Relaxed structures from a DFT study of an O vacancy near the interface of amorphous SiO2 on β-Ga2O3(010)

They can include metastable forms and reference structures, such as a clean host or a free molecule. Learned potentials proposed many of the starting structures, and made any amorphous part.

A periodic cell (Ga64O175Si40, charge +1, net moment 1 μB), relaxed in r2SCAN:
279
Lattice="12.2476 0 0 -2.7362 11.2917 0 0 0 24.9266" pbc="T T T"
O 1.199 3.083 0.134
O 8.755 5.13 0.331
O 9.95 2.735 0.403
Ga 9.777 6.735 0.491
O 7.626 10.514 0.483
Ga 0.22 4.538 0.595
Ga 6.737 5.105 0.554
Ga 4.105 0.888 0.708
O 6.116 1.354 0.835
O 5.266 4.165 0.782
O 4.603 7.038 0.797
O 8.4 8.071 0.767
O 3.974 9.623 0.782
O 1.126 6.098 0.887
O 2.19 0.657 0.998
O 0.512 8.784 0.984
Ga 5.568 10.372 1.002
Ga -2.195 11.222 0.988
Ga 2.886 6.404 1.228
O -1.506 6.815 2.058
O -0.728 4.133 2.177
Ga 0.416 7.447 2.228
Ga 2.904 9.544 2.225
O -2.245 9.792 2.178
O -0.032 1.192 2.282
Ga 4.46 3.823 2.31
O 6.941 5.91 2.291
O 6.335 8.946 2.341
Ga 7.098 1.548 2.421
O 3.769 2.119 2.356
O 7.834 3.24 2.36
Ga 9.746 3.416 2.397
Ga 5.666 7.216 2.418
O 1.779 10.956 2.353
O 8.368 0.206 2.502
Ga 1.866 1.768 2.457
O 3.163 5.13 2.517
O 2.435 7.717 2.506
Ga 8.268 9.077 2.494
O 9.243 4.825 3.742
Ga 9.88 6.57 3.713
Ga -1.088 9.938 3.701
Ga 11.227 0.895 3.781
O 10.011 2.263 3.831
O 1.523 2.97 3.839
Ga 0.274 4.306 3.752
Ga 7.239 4.578 3.778
O 0.867 6.059 3.838
O 0.038 8.51 3.787
O 3.961 9.649 3.829
O 2.265 0.404 3.879
Ga 4.296 0.679 3.894
O 6.114 1.31 3.932
O 5.416 3.993 3.895
O 4.729 6.935 3.943
O 8.595 7.881 3.857
Ga 5.781 10.226 3.949
O 7.82 10.439 3.866
Ga 2.876 6.324 4.024
O -0.05 1.092 5.339
O 7.752 3.196 5.346
O -0.698 4.045 5.295
O -1.452 6.729 5.302
O -2.054 9.707 5.294
Ga 1.783 1.706 5.353
O 3.765 1.979 5.376
Ga 9.72 3.437 5.365
Ga 4.401 3.743 5.433
O 7.019 5.707 5.359
Ga 0.373 7.356 5.359
O 2.355 7.623 5.414
O 6.344 8.841 5.372
Ga 8.355 9.101 5.389
Ga 2.976 9.388 5.354
O 1.73 10.736 5.4
O 8.342 0.074 5.46
Ga 7.129 1.45 5.454
O 3.152 5.101 5.468
Ga 5.779 7.053 5.463
O 9.962 2.187 6.818
O 1.554 2.874 6.838
Ga 0.327 4.233 6.813
O 9.227 4.716 6.823
Ga 9.778 6.492 6.828
O 8.569 7.874 6.833
Ga -1.053 9.864 6.846
O 2.291 0.351 6.892
Ga 4.265 0.6 6.941
Ga 11.2 0.849 6.863
O 6.081 1.188 6.941
Ga 7.224 4.484 6.875
O 0.908 5.987 6.9
O 0.135 8.476 6.91
O 3.956 9.547 6.912
Ga 5.805 10.118 6.919
O 7.837 10.387 6.881
O 5.378 3.905 6.991
Ga 2.923 6.245 7.007
O 4.783 6.84 6.99
Ga 1.79 1.67 8.306
O 7.738 3.07 8.337
Ga 9.743 3.313 8.329
O -0.676 3.937 8.316
Ga 8.334 9.061 8.342
O 8.309 0.029 8.428
O -0.014 0.977 8.383
O 7.105 5.662 8.403
O -1.484 6.624 8.381
Ga 0.363 7.224 8.438
O 2.356 7.56 8.439
O 6.323 8.803 8.401
Ga 2.947 9.329 8.448
O -2.061 9.615 8.375
Ga 7.046 1.355 8.497
O 3.765 1.958 8.483
O 3.157 5.053 8.51
Ga 5.829 6.987 8.535
O 1.717 10.7 8.494
Ga 4.453 3.744 8.634
O 10.082 2.065 9.831
O 1.443 2.753 9.822
O 9.331 4.545 9.768
O 8.511 7.778 9.752
Ga 11.269 0.721 9.935
Ga 0.271 4.157 9.855
Ga 7.374 4.344 9.892
Ga 9.724 6.374 9.876
Ga -1.078 9.685 9.93
Ga 5.794 10.12 9.866
O 7.815 10.334 9.879
O 2.263 0.173 9.97
Ga 4.202 0.628 10.013
O 6.017 1.173 10.026
O 0.893 5.873 9.953
Ga 2.91 6.264 10.013
O 4.809 6.864 10.046
O -0.056 8.21 10.025
O 3.941 9.582 9.971
O 5.527 4.093 10.108
O 7.86 3.068 11.246
Ga 1.762 1.619 11.271
Ga 9.729 3.145 11.313
O 2.375 7.53 11.345
Ga 8.129 8.736 11.294
O 3.604 1.85 11.426
O -0.657 3.783 11.443
O 3.519 5.079 11.437
Ga 5.351 5.728 11.42
O 7.287 5.701 11.402
O 9.913 9.559 11.379
O 8.161 0.096 11.505
O 6.3 9.121 11.506
O 0.051 0.806 11.596
Ga 6.983 1.527 11.578
Ga 3.063 9.185 11.568
O 9.911 6.206 11.679
Ga 0.57 7.124 11.654
O 1.614 10.383 11.775
Ga 3.452 3.489 12.206
Si 8.477 6.247 12.471
Si -2.25 10.746 12.479
O 1.638 3.136 12.56
Si 5.556 10.136 12.582
O -0.025 8.487 12.729
Si 0.289 4.101 12.793
O 0.584 5.652 12.791
O 8.159 7.77 12.839
O 9.81 2.256 12.909
O -0.707 11.061 12.855
O 5.919 1.504 13.023
O 4.142 9.527 12.982
Si 0.55 9.948 12.962
O 5.255 6.156 13.23
O 9.049 10.411 13.699
O 4.561 3.683 13.793
O 8.63 5.298 13.77
O 6.434 10.587 13.841
O -0.401 3.431 14.093
Si 5.761 2.523 14.215
Si 10.521 2.513 14.314
Si 4.586 5.32 14.39
O 7.089 3.349 14.489
O 1.075 10.027 14.497
Si 7.8 10.826 14.655
O 3.035 5.59 14.798
O 10.795 1.078 15.046
Si 8.323 4.269 14.96
O 9.577 3.342 15.338
O 5.22 1.812 15.54
O 1.333 7.547 15.619
O 5.444 5.279 15.752
Si 1.27 9.169 15.848
O 7.739 9.867 15.948
Si 2.4 6.395 16.063
O 7.963 5.008 16.349
O 6.913 7.372 16.464
O 2.673 9.638 16.509
O 5.209 9.362 16.622
Si 6.622 5.818 16.726
O 3.658 7.195 16.729
Si 6.747 8.929 16.807
O 0.149 9.537 16.964
O 3.162 1.65 17.1
Si 4.793 1.806 17.088
O 1.766 5.313 17.125
Si 3.835 8.748 17.176
O 5.187 3.211 17.811
O 10.443 2.006 18.042
O 0.784 1.975 18.292
O 7.806 2.231 18.335
O 6.281 5.502 18.288
O 7.037 9.109 18.377
Si 2.322 1.485 18.47
Si 1.211 5.556 18.646
Si -0.024 9.751 18.56
O 8.861 10.991 18.579
O -0.398 5.395 18.724
Si 11.69 1.288 18.811
Si 9.275 2.76 18.797
O 3.712 8.739 18.801
O 1.599 7.093 18.898
O -0.501 11.244 18.909
Si 5.569 4.24 18.999
O -1.175 8.728 19.026
O 9.575 4.258 19.204
O 1.322 9.556 19.447
Si 7.884 9.972 19.399
O 3.042 2.356 19.605
Si 2.359 8.321 19.601
O 1.756 4.603 19.844
O 4.281 4.708 19.828
Si 10.677 5.298 19.823
Si 7.202 2.031 19.872
O 9.879 6.668 20.03
O 6.473 3.435 20.128
Si 10.156 8.237 20.241
O 8.734 8.977 20.304
O 6.478 0.742 20.44
O 11.366 1.554 20.403
O 8.861 2.061 20.411
Si 3.055 3.785 20.366
O 6.925 10.859 20.374
Si 10.011 0.968 21.105
O 2.644 7.863 21.108
O -0.968 4.868 21.266
O -1.396 8.586 21.649
O 4.231 0.946 21.822
Si 5.723 0.369 21.886
O 3.232 3.429 21.931
O 3.23 10.101 22.161
Si 2.856 8.568 22.545
O 9.905 0.947 22.651
Si 11.138 4.241 22.743
Si 3.431 2.012 22.795
O -0.207 2.905 22.803
O 9.545 3.865 22.901
O 6.549 1.232 22.962
O 1.911 1.437 22.961
O 4.082 7.722 23.232
Si -1.882 8.715 23.176
O 8.817 9.316 23.334
O 1.515 8.433 23.433
Si 0.759 2.11 23.835
O 10.312 7.261 23.817
O -0.868 9.707 23.945
O -0.826 5.028 24.122
O 6.379 6.251 24.053
O 4.083 2.19 24.224
Si 5.299 7.414 24.232
O 6.227 8.798 24.269
O -0.18 0.867 24.437
Ga 10.178 0.972 24.447
Si 7.02 1.578 24.436
O 7.515 3.145 24.357
Si 9.021 3.743 24.413
Si 0.7 9.438 24.471
O 1.538 10.782 24.451
Si 7.804 9.096 24.557
O 8.332 0.633 24.76

A periodic cell (Ga64O175Si40), relaxed in r2SCAN:
279
Lattice="12.2476 0 0 -2.7362 11.2917 0 0 0 24.9266" pbc="T T T"
O 1.223 3.094 0.138
O 8.746 5.112 0.341
O 9.933 2.708 0.436
Ga 6.736 5.114 0.544
Ga 9.772 6.718 0.494
O 7.659 10.505 0.525
Ga 0.217 4.535 0.58
Ga 4.118 0.911 0.681
O 6.125 1.327 0.784
O 5.269 4.173 0.786
O 4.597 7.037 0.798
O 8.403 8.059 0.782
O 3.972 9.609 0.785
O 1.118 6.099 0.892
O 2.217 0.658 1.018
O 0.553 8.791 0.988
Ga 5.565 10.373 0.967
Ga -2.165 11.215 1.003
Ga 2.879 6.408 1.223
O -1.506 6.813 2.063
O -0.728 4.129 2.173
Ga 0.409 7.45 2.221
Ga 2.893 9.543 2.217
O -2.231 9.787 2.191
O -0.004 1.187 2.305
Ga 4.463 3.836 2.312
O 6.939 5.911 2.292
Ga 7.085 1.543 2.38
O 3.784 2.13 2.362
O 7.828 3.235 2.37
Ga 9.745 3.398 2.385
Ga 5.663 7.219 2.416
O 6.332 8.946 2.355
O 1.789 10.965 2.354
O 8.361 0.204 2.477
Ga 1.881 1.78 2.457
O 3.158 5.134 2.514
O 2.435 7.712 2.515
Ga 8.269 9.085 2.488
Ga 0.273 4.307 3.743
O 9.245 4.822 3.743
Ga 9.874 6.57 3.714
Ga -1.081 9.945 3.709
Ga 11.235 0.897 3.784
O 10.012 2.26 3.832
O 1.534 2.98 3.844
Ga 7.24 4.577 3.771
O 0.863 6.061 3.844
O 0.041 8.512 3.79
O 3.957 9.648 3.826
O 2.276 0.41 3.891
Ga 4.305 0.688 3.887
O 6.121 1.32 3.915
O 5.415 4.005 3.901
O 4.728 6.935 3.943
O 8.597 7.888 3.858
Ga 5.776 10.229 3.927
O 7.821 10.444 3.867
Ga 2.872 6.331 4.017
O -0.046 1.098 5.346
O -0.697 4.046 5.29
O -1.459 6.733 5.306
O -2.054 9.715 5.299
O 8.337 0.074 5.449
Ga 7.129 1.454 5.441
Ga 1.788 1.711 5.35
O 3.771 1.986 5.383
O 7.751 3.201 5.351
Ga 9.719 3.443 5.356
Ga 4.399 3.752 5.434
O 7.024 5.712 5.357
Ga 0.369 7.357 5.356
O 2.354 7.628 5.418
O 6.344 8.846 5.375
Ga 8.352 9.107 5.383
Ga 2.978 9.393 5.351
O 1.737 10.744 5.401
O 3.147 5.107 5.465
Ga 5.782 7.057 5.456
O 9.96 2.193 6.815
O 1.555 2.88 6.836
Ga 0.326 4.237 6.805
O 9.228 4.721 6.825
Ga 9.773 6.499 6.833
O 8.568 7.884 6.834
O 2.294 0.356 6.896
Ga 4.27 0.609 6.936
Ga 11.198 0.857 6.863
O 6.087 1.198 6.94
Ga 7.224 4.49 6.873
O 0.899 5.994 6.897
O 0.128 8.479 6.911
O 3.953 9.551 6.913
Ga -1.056 9.871 6.85
Ga 5.802 10.124 6.912
O 7.833 10.396 6.883
O 5.376 3.915 6.992
Ga 2.919 6.259 6.996
O 4.783 6.845 6.982
Ga 1.789 1.675 8.302
O 7.738 3.078 8.338
Ga 9.742 3.321 8.325
O -0.677 3.942 8.31
Ga 8.33 9.071 8.342
O 8.3 0.036 8.427
O -0.014 0.983 8.383
O 7.108 5.672 8.401
O -1.493 6.631 8.39
Ga 0.356 7.228 8.437
O 2.349 7.567 8.434
O 6.319 8.812 8.403
Ga 2.943 9.334 8.448
O -2.063 9.622 8.381
Ga 7.041 1.366 8.506
O 3.764 1.966 8.484
O 3.145 5.058 8.491
Ga 5.826 6.994 8.526
O 1.72 10.711 8.493
Ga 4.444 3.754 8.628
O 10.082 2.075 9.829
O 1.442 2.756 9.818
Ga 0.271 4.162 9.849
O 9.33 4.551 9.771
O 8.506 7.79 9.755
Ga 11.27 0.732 9.937
Ga 7.377 4.351 9.894
O 0.886 5.881 9.938
Ga 9.715 6.383 9.889
Ga -1.081 9.693 9.937
Ga 5.782 10.133 9.867
O 7.812 10.347 9.878
O 2.265 0.178 9.971
Ga 4.199 0.639 10.01
O 6.01 1.188 10.039
Ga 2.894 6.26 10.002
O 4.792 6.859 10.026
O -0.058 8.217 10.028
O 3.932 9.586 9.974
O 5.531 4.098 10.094
O 7.85 3.067 11.242
Ga 1.763 1.629 11.269
Ga 9.722 3.155 11.312
O 2.377 7.527 11.342
Ga 8.119 8.758 11.29
O 3.605 1.846 11.434
O -0.654 3.792 11.434
O 3.493 5.027 11.381
Ga 5.326 5.705 11.385
O 7.271 5.702 11.413
O 9.911 9.569 11.384
O 8.133 0.115 11.505
O 6.29 9.148 11.501
O 0.056 0.813 11.592
Ga 6.952 1.545 11.613
Ga 3.061 9.183 11.576
O 9.888 6.205 11.693
Ga 0.571 7.138 11.655
O 1.614 10.378 11.798
Ga 3.453 3.477 12.237
Si 8.453 6.265 12.486
Si -2.251 10.757 12.486
O 1.633 3.133 12.564
Si 5.546 10.159 12.583
O -0.029 8.49 12.739
Si 0.29 4.11 12.786
O 0.592 5.659 12.774
O 8.138 7.794 12.829
O 9.813 2.283 12.907
O -0.708 11.061 12.868
O 4.141 9.532 12.987
Si 0.549 9.948 12.988
O 5.905 1.506 13.078
O 5.141 6.163 13.16
O 9.031 10.436 13.694
O 4.544 3.669 13.832
O 8.602 5.365 13.817
O 6.425 10.633 13.828
O -0.401 3.461 14.089
Si 5.775 2.529 14.281
Si 10.515 2.551 14.318
O 7.102 3.385 14.443
Si 4.537 5.338 14.363
O 1.069 10.024 14.523
Si 7.787 10.869 14.654
O 2.986 5.56 14.801
O 10.795 1.117 15.038
Si 8.31 4.301 14.988
O 9.579 3.389 15.328
O 5.484 5.394 15.639
O 1.302 7.546 15.624
O 5.363 1.842 15.669
Si 1.261 9.167 15.883
O 7.711 9.92 15.94
Si 2.336 6.362 16.069
O 7.91 4.985 16.391
O 7.014 7.41 16.356
O 2.676 9.602 16.543
O 5.201 9.288 16.613
Si 6.612 5.895 16.677
O 3.612 7.137 16.725
Si 6.763 8.933 16.79
O 0.147 9.541 17
O 1.652 5.294 17.107
Si 4.901 2.018 17.219
Si 3.833 8.68 17.185
O 3.425 1.321 17.265
O 4.695 3.618 17.521
O 0.911 1.849 18.236
O 6.113 5.683 18.208
O 10.571 2.118 18.31
O 7.971 1.995 18.43
O 7.06 9.052 18.355
O 8.851 10.959 18.421
Si 2.425 1.362 18.539
Si 1.108 5.492 18.646
Si 0.003 9.688 18.612
O -0.501 5.383 18.735
Si 11.802 1.221 18.849
Si 5.307 4.417 18.814
O 3.738 8.63 18.807
O 1.598 6.993 18.949
Si 6.462 1.825 19.042
O -1.105 8.61 19.046
Si 9.281 2.644 19.14
O -0.477 11.152 19.079
O 9.418 4.251 19.27
Si 7.918 9.976 19.331
O 1.379 9.481 19.44
O 3.12 2.355 19.597
O 6.188 3.335 19.644
Si 2.384 8.226 19.613
O 1.634 4.474 19.804
O 4.132 4.85 19.826
Si 10.563 5.245 19.836
O 9.825 6.647 20.093
O 6.334 0.742 20.255
Si 10.169 8.203 20.251
O 8.796 9.011 20.252
O 6.976 10.84 20.314
Si 3.001 3.791 20.35
O 11.715 1.205 20.489
O 9.286 2.099 20.669
Si 10.227 0.866 21.138
O 2.67 7.814 21.131
O -1.008 4.826 21.265
Si 5.738 0.41 21.745
O -1.384 8.566 21.663
O 4.229 0.966 21.811
O 3.197 3.442 21.919
O 3.208 10.13 22.081
Si 2.869 8.609 22.521
O 10.129 0.624 22.685
Si 11.117 4.201 22.736
Si 3.439 2.025 22.778
O -0.219 2.871 22.822
O 6.573 1.218 22.877
O 9.538 3.811 22.935
O 1.93 1.433 22.983
O 4.1 7.785 23.239
Si -1.864 8.702 23.185
O 1.534 8.457 23.424
O 8.832 9.284 23.351
Si 0.775 2.105 23.848
O 10.35 7.255 23.846
O -0.86 9.703 23.962
O -0.831 5.004 24.111
O 6.382 6.282 24.061
O 4.099 2.216 24.208
Si 5.298 7.444 24.239
O 6.232 8.825 24.315
Ga 10.207 0.942 24.435
Si 7.016 1.547 24.36
O 7.498 3.124 24.363
Si 9.005 3.71 24.433
O -0.144 0.879 24.496
Si 0.716 9.448 24.466
O 1.545 10.793 24.453
Si 7.822 9.101 24.573
O 8.341 0.616 24.711

A periodic cell (Ga64O175Si40, charge +1, net moment 1 μB), relaxed in r2SCAN:
279
Lattice="12.2476 0 0 -2.7362 11.2917 0 0 0 24.9266" pbc="T T T"
O 1.212 3.087 0.118
O 8.751 5.105 0.336
O 9.94 2.707 0.414
Ga 9.761 6.719 0.513
O 7.643 10.499 0.512
Ga 0.219 4.536 0.571
Ga 6.74 5.103 0.555
Ga 4.118 0.893 0.694
O 6.12 1.331 0.798
O 5.275 4.156 0.783
O 4.603 7.029 0.801
O 8.394 8.056 0.784
O 3.97 9.608 0.779
O 1.12 6.099 0.888
O 2.211 0.659 1.004
O 0.544 8.794 0.996
Ga 5.565 10.363 0.983
Ga -2.169 11.213 1.002
Ga 2.881 6.404 1.226
O -1.507 6.812 2.071
O -0.727 4.129 2.162
Ga 0.412 7.446 2.228
Ga 2.899 9.538 2.22
O -2.233 9.784 2.187
O -0.009 1.186 2.296
Ga 4.465 3.829 2.311
O 6.943 5.909 2.292
O 1.79 10.962 2.346
Ga 7.092 1.544 2.39
O 3.781 2.123 2.356
O 7.833 3.236 2.358
Ga 9.748 3.404 2.385
Ga 5.667 7.215 2.42
O 6.332 8.945 2.352
O 8.363 0.203 2.482
Ga 1.879 1.773 2.456
O 3.162 5.129 2.514
O 2.437 7.71 2.513
Ga 8.269 9.083 2.494
Ga 0.274 4.307 3.737
O 9.247 4.821 3.742
Ga 9.876 6.57 3.722
Ga -1.082 9.941 3.709
Ga 11.235 0.897 3.782
O 10.014 2.261 3.828
O 1.531 2.978 3.837
Ga 7.244 4.575 3.774
O 0.864 6.06 3.839
O 0.043 8.512 3.792
O 3.96 9.648 3.826
O 2.275 0.407 3.883
Ga 4.303 0.684 3.884
O 6.119 1.317 3.915
O 5.419 4.001 3.898
O 4.729 6.933 3.943
O 8.596 7.886 3.861
Ga 5.78 10.228 3.934
O 7.823 10.443 3.866
Ga 2.874 6.327 4.018
O -0.045 1.098 5.343
Ga 1.787 1.713 5.347
O 7.755 3.202 5.346
O -0.695 4.048 5.285
O -1.454 6.733 5.311
O -2.051 9.713 5.299
O 8.343 0.077 5.449
Ga 7.133 1.454 5.437
O 3.771 1.985 5.377
Ga 9.723 3.442 5.356
Ga 4.402 3.751 5.431
O 7.027 5.712 5.357
Ga 0.372 7.359 5.36
O 2.356 7.626 5.418
O 6.346 8.847 5.375
Ga 8.356 9.106 5.388
Ga 2.98 9.391 5.352
O 1.736 10.741 5.394
O 3.149 5.104 5.465
Ga 5.784 7.057 5.455
O 9.964 2.194 6.816
O 1.556 2.883 6.832
Ga 0.327 4.241 6.802
O 9.231 4.721 6.825
Ga 9.778 6.499 6.837
O 8.572 7.883 6.838
O 2.294 0.359 6.893
Ga 4.269 0.61 6.925
Ga 11.203 0.857 6.863
O 6.087 1.198 6.931
Ga 7.229 4.491 6.871
O 0.903 5.996 6.898
O 0.133 8.482 6.914
O 3.958 9.554 6.912
Ga -1.052 9.873 6.85
Ga 5.808 10.125 6.91
O 7.84 10.395 6.883
O 5.381 3.915 6.988
Ga 2.921 6.259 6.995
O 4.785 6.847 6.981
Ga 1.788 1.682 8.296
O 7.741 3.08 8.338
Ga 9.747 3.323 8.325
O -0.671 3.943 8.31
Ga 8.338 9.071 8.342
O 8.311 0.037 8.423
O -0.012 0.988 8.386
O 7.107 5.671 8.402
O -1.486 6.631 8.394
Ga 0.359 7.232 8.44
O 2.353 7.573 8.435
O 6.327 8.814 8.403
Ga 2.948 9.34 8.447
O -2.057 9.626 8.383
Ga 7.05 1.365 8.487
O 3.766 1.972 8.478
O 3.151 5.065 8.496
Ga 5.831 6.998 8.52
O 1.721 10.714 8.486
Ga 4.451 3.761 8.623
O 10.083 2.081 9.836
O 1.455 2.76 9.819
Ga 0.282 4.166 9.844
O 9.333 4.555 9.77
O 8.516 7.791 9.759
Ga 11.27 0.736 9.939
Ga 7.374 4.354 9.888
O 0.894 5.885 9.944
Ga 9.725 6.384 9.894
Ga -1.077 9.695 9.939
Ga 5.789 10.128 9.861
O 7.818 10.347 9.883
O 2.272 0.179 9.975
Ga 4.203 0.654 9.984
O 6.018 1.19 10.019
Ga 2.9 6.28 9.995
O 4.798 6.878 10.023
O -0.058 8.216 10.037
O 3.935 9.598 9.975
O 5.524 4.105 10.101
O 7.853 3.085 11.249
Ga 1.771 1.623 11.266
Ga 9.729 3.178 11.308
O 2.382 7.539 11.343
Ga 8.126 8.764 11.288
O 3.618 1.847 11.427
O -0.64 3.795 11.434
O 3.506 5.076 11.406
Ga 5.338 5.739 11.385
O 7.271 5.713 11.41
O 9.919 9.572 11.392
O 8.157 0.114 11.496
O 6.294 9.14 11.502
O 0.06 0.817 11.599
Ga 6.981 1.541 11.571
Ga 3.064 9.195 11.577
O 9.889 6.19 11.701
Ga 0.579 7.143 11.658
O 1.619 10.382 11.818
Ga 3.462 3.492 12.182
Si 8.451 6.27 12.482
Si -2.246 10.761 12.491
O 1.655 3.14 12.557
Si 5.556 10.158 12.577
Si 0.307 4.113 12.781
O 0.604 5.664 12.782
O 8.15 7.799 12.831
O -0.02 8.486 12.758
O 9.805 2.32 12.918
O -0.703 11.064 12.878
O 5.936 1.514 13.043
O 4.147 9.546 12.988
Si 0.551 9.948 12.995
O 5.179 6.2 13.176
O 9.043 10.444 13.708
O 4.577 3.692 13.795
O 8.572 5.361 13.814
O 6.431 10.635 13.827
O -0.373 3.454 14.089
Si 5.794 2.556 14.21
Si 10.531 2.566 14.318
Si 4.555 5.357 14.349
O 7.123 3.349 14.523
O 1.061 10.031 14.542
Si 7.79 10.878 14.652
O 3.006 5.566 14.802
O 10.789 1.127 15.042
Si 8.334 4.308 14.997
O 9.615 3.419 15.344
O 5.285 1.834 15.584
O 1.307 7.547 15.642
O 5.474 5.354 15.659
Si 1.255 9.168 15.892
O 7.705 9.937 15.95
Si 2.354 6.371 16.065
O 6.965 7.422 16.338
O 7.929 5.01 16.395
O 5.193 9.328 16.646
O 2.664 9.613 16.566
Si 6.617 5.9 16.66
O 3.628 7.151 16.726
Si 6.754 8.948 16.788
Si 4.729 2.076 17.043
O 0.144 9.543 17.017
O 1.691 5.286 17.108
O 3.329 1.342 17.227
Si 3.829 8.694 17.2
O 4.776 3.582 17.558
O 10.531 2.061 18.245
O 6.142 5.666 18.212
O 0.876 1.853 18.268
O 7.917 2.049 18.393
O 7.071 9.026 18.355
O 8.862 10.929 18.455
Si 2.38 1.364 18.57
Si 1.114 5.494 18.633
Si -0.004 9.676 18.627
O -0.494 5.378 18.709
Si 11.765 1.199 18.847
O 3.728 8.633 18.823
Si 5.324 4.446 18.851
O 1.591 6.997 18.94
Si 9.296 2.653 19.088
O -1.131 8.623 19.057
O -0.461 11.155 19.089
O 9.44 4.245 19.232
Si 6.597 1.881 19.291
Si 7.909 9.944 19.35
O 1.367 9.474 19.465
O 3.14 2.373 19.561
Si 2.375 8.218 19.627
O 6.163 3.356 19.742
O 1.631 4.473 19.796
O 4.119 4.858 19.813
Si 10.58 5.246 19.821
O 9.824 6.634 20.077
O 6.353 0.71 20.324
Si 10.157 8.191 20.268
O 8.774 8.986 20.286
O 6.952 10.824 20.31
Si 2.988 3.793 20.353
O 11.639 1.25 20.478
O 9.187 2.067 20.598
Si 10.165 0.868 21.129
O 2.657 7.783 21.138
O -1.001 4.803 21.239
O -1.388 8.541 21.673
Si 5.699 0.359 21.835
O 4.211 0.952 21.802
O 3.204 3.428 21.905
O 3.195 10.084 22.097
Si 2.858 8.556 22.543
O 10.062 0.675 22.676
Si 11.123 4.197 22.725
Si 3.423 2.013 22.787
O -0.232 2.854 22.801
O 6.554 1.195 22.908
O 9.537 3.825 22.916
O 1.913 1.43 22.962
O 4.095 7.741 23.241
Si -1.869 8.69 23.198
O 1.523 8.429 23.439
O 8.829 9.28 23.351
Si 0.757 2.095 23.838
O 10.342 7.246 23.86
O -0.86 9.697 23.956
O -0.806 5.006 24.082
O 6.384 6.257 24.059
O 4.094 2.199 24.204
Si 5.304 7.42 24.243
O 7.504 3.116 24.343
O 6.23 8.804 24.295
Ga 10.198 0.938 24.441
Si 7.02 1.546 24.387
Si 9.009 3.71 24.419
O 1.542 10.787 24.435
O -0.154 0.86 24.477
Si 0.71 9.439 24.473
Si 7.813 9.09 24.571
O 8.336 0.61 24.724
